At the rev-vdW-DF2 level, Ba6RhSb2 [No. 157] shows a density of states within about 0.4 eV of the Fermi level of 0.777 states/eV per atom.